amorphous SiO2 with 4.1 OH per nm², band of the bend of OH bonded to Si (the lower in wavenumber of 2 such; 4 modes per cell) at the reacting site before the step O-H* + SiMe3Cl → O-SiMe3* + HCl, 1.5 nm² cell by r2SCAN+rVV10 (remark: not checked against measurements; one small patch, and a learned potential made the glass) => IR intensity per cell with the field normal to the surface 110 km/mol
tetragonal HfSiO₄ [I4₁/amd, no. 141], substitutional F impurity at the O site paired with a H interstitial, charge +1, spin 1/2, about C1 symmetry, nucleus: Si with 3 O at 1.60 to 1.61 Å and 1 F at 1.70 Å, 1.98 Å from the atom with the most spin by PBEsol on HSE06 geometries (remark: this charge is never the stable one; the isotropic part lacks core polarization) => A_iso(²⁹Si) 7.59 MHz, silicon-29 dipolar hyperfine coupling constant (A∥ − A_iso)/2 -3.99 MHz
the reaction SiCl4* → SiCl3* + Cl* on Si-terminated TaSi2(10-12) precovered with 6.5 I per nm², 1.53 nm² cell by harmonic transition-state theory on RPBE//rev-vdW-DF2 (remark: the barrier may be too high, as the path starts above the reactants' lowest state; the surface itself rearranges; the layer rearranges into a higher form than its reference, and a lower one may exist; the search may have missed a lower arrangement of the layer; DFT didn't follow the whole path; may be too fast, as any rise to the separated fragments isn't counted) => decadic logarithm of the reactive sticking coefficient at 300 °C in the absence of blocking by the layer -40.9
tetragonal TiSrO₃ [I4/mcm, no. 140], substitutional Ag impurity at the Ti site, charge -2, spin 1/2, about Ci symmetry by PBEsol on HSE06 geometries (remark: some of the distortion may be the host's own) => combined contribution of all silver atoms to the net spin magnetisation 0.45 electrons, combined contribution of all oxygen atoms to the net spin magnetisation 0.48 electrons, combined contribution of all strontium atoms to the net spin magnetisation -0.01 electrons, combined contribution of all titanium atoms to the net spin magnetisation 0.08 electrons
RhSi [Pnma], Ca migration by the vacancy mechanism, on Si's site, paired with a vacancy of Si, axes b < a < c by r2SCAN (remark: this method missed its lab check; an upper bound) => diffusion activation energy at constant vacancy concentration 0.71 eV
O on N's site near the interface of Al2O3 on GaN(0001), 0.9 Å into the GaN from interface 1, the Ga face, (0001), of GaN against Al2O3 by HISS (remark: one site in one model; the same calculation in HSE06 missed its lab check) => Fermi level position above the GaN VBM where the stable charge state changes between +1 and -1 3.82 eV
chlorinated α-Al2O3(0001), with 5.1 terminal Cl and 5.1 bridging OH per nm², etch step *AlCl + HCl(g) → *AlCl-Cl + H (on 1 O) (HCl splitting its H-Cl bond), 1.37 nm² cell by transition-state theory on RPBE//r2SCAN+rVV10 (remark: not checked against measurements; a lower path may exist) => log10 of the reaction rate per free site in s⁻¹ from the gas phase at 1 Torr and 25 °C -19.0, log10 of the reaction rate per free site in s⁻¹ from the gas phase at 1 Torr and 250 °C -10.0, log10 of the reaction rate per free site in s⁻¹ from the gas phase at 1 Torr and 600 °C -5.1
reaction N2H4* → 2 NH2* on Ru(0001) precovered with 3.1 Me-amd per nm², 1.59 nm² cell, Me-amd: N,N'-dimethylacetamidinate by rev-vdW-DF2 (remark: this method missed its lab check on clean surfaces' barriers; any barrier to entering the layer is left out) => apparent activation barrier, referenced to the gas-phase reactant -0.19 eV
one Pt_Si substitutional defect in the outermost atomic plane of the C49-TiSi₂(021) surface with Si termination, axes a < c < b by rev-vdW-DF2 (remark: this method missed its lab check on pure metals; the real surface would probably be partly covered by its own adatoms) => substitutional energy of Pt at the Si site (μ_Pt and μ_Si from the pure solids) -0.02 eV, seg. energy (ref. like site at depth 5.4 Å, negative favors this site) -0.41 eV
diffusion of the Ir vacancy along the coincidence interface of IrAl(110) with O-terminated α-quartz SiO2(0001), matched at 10:6 surface cells, rotated by 0°, SiO2 strained by 1.4% and -0.6% by RPBE (remark: the same calculation in r2SCAN missed its lab check; an idealized interface) => diffusion barrier along [001] 3.30 eV, diffusion barrier along [11̄0] 2.59 eV, excess migration barrier over bulk for the easiest direction -1.65 eV, migration barrier in the easiest direction minus the bulk's, plus the segregation energy -1.92 eV
non-crystalline Ga-Zn oxide of metal composition Ga:Zn = 1:5, defect-free, quenched sample 7 by HSE06 ΔSCF on r2SCAN geometries (remark: such values missed their lab check; a learned potential made the glass) => change in the mean core-level separation Eb(O 1s) − Eb(Ga 2p) compared with the β-Ga₂O₃ crystal -0.35 eV, Δ(ΔBE) vs. crystalline ZnO (mean O 1s BE minus mean Zn 2p BE) -0.37 eV
vacancy-compensated Sr-doped Hf₀.₇₅Zr₀.₂₅O₂ (monoclinic, P21/c) with 3.12% Sr on cation sites and 1.56% vacancies on O sites, stress-free, one quasi-random Hf23Zr8SrO63 cell by PBEsol (remark: not checked against measurements) => energy difference from the polar Pca2_1 phase, E − E(Pca2_1) -44.3 meV per formula unit